r²SCAN with semicore states predicts that an O atom (bonded to 2 In and 2 Zn at 1.97 to 2.35 Å) in InGaZnO₄ quenched into the amorphous state at 270 K ps⁻¹ (non-defective cell, melt-quench realization 4) (remark: such values missed their lab check; a learned potential made the glass) has a NQCC C_Q for ¹⁷O of 2.82 MHz. r2SCAN predicts that an O atom (bonded to 3 In and 1 Zn at 2.01 to 2.26 Å) in amorphous In-Zn oxide (In:Zn = 1:1) (defect-free, quenched sample 2) (remark: such values missed their lab check; a learned potential made the glass) has a NQCC C_Q for ¹⁷O of 2.53 MHz and an asymmetry parameter η of the electric field gradient tensor of 0.51. r²SCAN with semicore states predicts that an O atom (bonded to 4 In at 2.10 to 2.26 Å) in amorphous oxide of In and Zn in the atomic ratio 5:1 (non-defective cell, melt-quench realization 2) (remark: such values missed their lab check; a learned potential made the glass; the sign means little, as η is near 1) has a NQCC C_Q for ¹⁷O of 2.05 MHz. HSE06 on r²SCAN geometries predicts that an O atom (bonded to 3 In and 1 Zn at 2.06 to 2.34 Å) in amorphous In-Ga-Zn oxide (In:Ga:Zn = 4:1:1) (defect-free, quenched sample 3) (remark: such values missed their lab check; a learned potential made the glass; the sign means little, as η is near 1) has a NQCC C_Q for ¹⁷O of -2.15 MHz. LAK on r²SCAN geometries gives an O atom (bonded to 1 In and 3 Zn; 3.42 Å from the defect) at an O vacancy holding one H (charge +1; as H on metal; the missing O was bonded to 1 In and 3 Zn; nearest metals Zn at 2.0 Å, Zn at 2.0 Å, In at 2.4 Å, Zn at 2.4 Å and Zn at 3.2 Å) in amorphous oxide of In and Zn in the atomic ratio 1:3 (remark: such values missed their lab check; a learned potential made the glass) a NQCC C_Q for ¹⁷O of 1.81 MHz. LAK on r²SCAN geometries predicts that an O atom (bonded to 4 In; 3.92 Å from the defect) at an O vacancy (charge +2; the missing O was bonded to 4 In; nearest metals In at 2.2 Å, In at 2.4 Å, In at 2.4 Å, In at 2.7 Å and In at 4.0 Å) in a-In₂O₃ (remark: such values missed their lab check; a learned potential made the glass) has a NQCC C_Q for ¹⁷O of -1.62 MHz. LAK on r²SCAN geometries gives an O atom (bonded to 2 In and 1 Ga; 3.26 Å from the defect) at an O vacancy holding two H (charge +2; as one H on metal and a hydroxyl; the missing O was bonded to 1 In, 1 Ga and 2 Zn; nearest metals In at 2.0 Å, Zn at 2.2 Å, Zn at 2.4 Å, Ga at 2.6 Å and Zn at 3.5 Å) in In-Ga-Zn oxide (amorphous, 1:1:2 metal atomic ratio) (remark: such values missed their lab check; a learned potential made the glass; includes a lasting rearrangement of the glass; the sign means little, as η is near 1) a NQCC C_Q for ¹⁷O of 3.35 MHz. HSE06 on r²SCAN geometries predicts that an O atom (bonded to 2 Ga and 1 Zn; to 1 In and 2 Ga without the defect; 4.00 Å from the defect) at interstitial H (charge +1; as a hydroxyl; nearest metals Zn at 2.3 Å, Zn at 2.4 Å, In at 2.6 Å, In at 2.6 Å and In at 2.8 Å) in In-Ga-Zn oxide (amorphous, 3:1:2 metal atomic ratio) (remark: such values missed their lab check; a learned potential made the glass) has a NQCC C_Q for ¹⁷O of 4.36 MHz. r2SCAN gives an O atom (bonded to 2 In and 1 Zn; to 3 In and 1 Zn without the defect; 2.52 Å from the defect) at an O vacancy holding two H (charge +2; as one H on metal and a hydroxyl; the missing O was bonded to 1 In, 1 Ga and 2 Zn; nearest metals Ga at 1.8 Å, Zn at 2.1 Å, In at 2.5 Å, Zn at 2.9 Å and Zn at 3.5 Å) in In-Ga-Zn oxide (amorphous, 4:2:3 metal atomic ratio) (remark: such values missed their lab check; a learned potential made the glass) a NQCC C_Q for ¹⁷O of 4.91 MHz and an asymmetry parameter η of the electric field gradient tensor of 0.17.